DFT results

LaOH [R-3m]
functional: optB86b-vdW
computed lowest direct bandgap: 3.544 eV